Crystal	Space group	Case	Theory	Remark	Result
ordered Ge0.5Si0.5O2	P3121, No. 152	wavelength: 193, thickness: 2000, diameter: 80, bias: 5, gap: HSE06, bands: semilocal	a photodiode's simulation (drift-diffusion, with HSE06's gap and AMSET on r2SCAN's bands)	for evenly absorbed light, since the calculation absorbs none	photodiode bandwidth 0.45 GHz; saturation current density 73.6 A/cm²
AlCl3	C2/m, No. 12	-	a photodiode's simulation (drift-diffusion, with HSE06's gap and AMSET on r2SCAN's bands)	for evenly absorbed light, since the calculation absorbs none	photodiode bandwidth 2.4582 GHz; saturation current density 646.3 A/cm²
SbSiSe	Pnna, No. 52	-	a photodiode's simulation (drift-diffusion, with HSE06's gap and AMSET on r2SCAN's bands)	-	photodiode bandwidth 0.72 GHz; bandwidth-efficiency product 0.72 GHz; saturation current density 35.5 A/cm²; quantum efficiency at 355 nm 100 %
Ge3MoO6	C2/c, No. 15	-	a photodiode's simulation (drift-diffusion, with HSE06's gap and AMSET on r2SCAN's bands)	-	photodiode bandwidth 4.11 GHz; bandwidth-efficiency product 4.11 GHz; saturation current density 996.0 A/cm²
monoclinic SnLi2O3	C2/c, No. 15	-	a photodiode's simulation (drift-diffusion, with HSE06's gap and AMSET on r2SCAN's bands)	-	photodiode bandwidth 4.27 GHz; bandwidth-efficiency product 4.27 GHz; saturation current density 544.5 A/cm²; quantum efficiency at 193 nm 100 %
Na2ZnSiO4	Pc	-	a photodiode's simulation (drift-diffusion, with HSE06's gap and AMSET on r2SCAN's bands)	for evenly absorbed light, since the calculation absorbs none	photodiode bandwidth 1.19 GHz; saturation current density 352.2 A/cm²
arsenopyrite-type RuSbS	-	-	a photodiode's simulation (drift-diffusion, with HSE06's gap and AMSET on r2SCAN's bands)	-	photodiode bandwidth 3.39 GHz; bandwidth-efficiency product 3.39 GHz; saturation current density 335.8 A/cm²; quantum efficiency at 355 nm 100 %
ordered Sn0.125Si0.875	P-43m, No. 215	wavelength: 580, thickness: 600, diameter: 10, bias: 0.5, gap: HSE06, bands: semilocal	a photodiode's simulation (drift-diffusion, with HSE06's gap and AMSET on r2SCAN's bands)	-	photodiode bandwidth 71.43 GHz; quantum efficiency at 580 nm 60 %; bandwidth-efficiency product 43.08 GHz; saturation current density 9732.4 A/cm²
Ca5NbN5	Pbcm	-	a photodiode's simulation (drift-diffusion, with HSE06's gap and AMSET on r2SCAN's bands)	-	photodiode bandwidth 3.88 GHz; bandwidth-efficiency product 3.88 GHz; saturation current density 297.0 A/cm²; quantum efficiency at 355 nm 100 %
AlCuS2	R-3m, No. 166	-	a photodiode's simulation (drift-diffusion, with HSE06's gap and AMSET on r2SCAN's bands)	-	photodiode bandwidth 9.24 GHz; bandwidth-efficiency product 9.24 GHz; saturation current density 475.8 A/cm²; quantum efficiency at 355 nm 100 %
GaScO3	C2/m, No. 12	wavelength: 193, thickness: 2000, diameter: 50, bias: 3, gap: HSE06, bands: semilocal	a photodiode's simulation (drift-diffusion, with HSE06's gap and AMSET on r2SCAN's bands)	-	photodiode bandwidth 7.24 GHz; quantum efficiency at 193 nm 100 %; bandwidth-efficiency product 7.24 GHz; saturation current density 706.1 A/cm²
IrKS2	R-3m, No. 166	wavelength: 850, thickness: 1000, diameter: 20, bias: 1, gap: G0W0, bands: hse06	a photodiode's simulation (drift-diffusion, with G0W0's gap, HSE06's carriers and r2SCAN+rVV10's spectrum)	for evenly absorbed light, since the calculation absorbs none	photodiode bandwidth 3.942 GHz; saturation current density 666.6 A/cm²
InGeTe3	R-3, No. 148	wavelength: 980, thickness: 1500, diameter: 20, bias: 2, gap: HSE06, bands: hse06	a photodiode's simulation (drift-diffusion, with HSE06's gap and carriers and r2SCAN+rVV10's spectrum)	-	photodiode bandwidth 11.69 GHz; quantum efficiency at 980 nm 84 %; bandwidth-efficiency product 9.84 GHz; saturation current density 2060.4 A/cm²
SnCdAg2Te4	I-4, No. 82	wavelength: 980, thickness: 1500, diameter: 30, bias: 3, gap: HSE06, bands: hse06	a photodiode's simulation (drift-diffusion, with HSE06's gap and carriers and r2SCAN's spectrum)	-	photodiode bandwidth 27.06 GHz; quantum efficiency at 980 nm 100 %; bandwidth-efficiency product 27.04 GHz; saturation current density 2631.4 A/cm²
Ca2Ge3O8	C2/m, No. 12	wavelength: 193, thickness: 2000, diameter: 80, bias: 5, gap: G0W0, bands: semilocal	a photodiode's simulation (drift-diffusion, with G0W0's gap and AMSET on r2SCAN's bands)	-	photodiode bandwidth 4.67 GHz; quantum efficiency at 193 nm 98 %; bandwidth-efficiency product 4.57 GHz; saturation current density 591.9 A/cm²
alpha-Hf2O9P2	C2/m, No. 12	wavelength: 248, thickness: 2000, diameter: 80, bias: 5, gap: HSE06, bands: semilocal, hole mobility: 1	a photodiode's simulation (drift-diffusion from r2SCAN and HSE06, with an input set by hand)	with an input set by hand; for evenly absorbed light, since the calculation absorbs none	photodiode bandwidth 0.18 GHz; saturation current density 57.0 A/cm²